Calculated properties

PET-OMat-S (machine-learned potential) gives Ca$_{2}$SnPI$_{3}$ (P4/mmm) an atomic volume of 34.5 Å3/atom.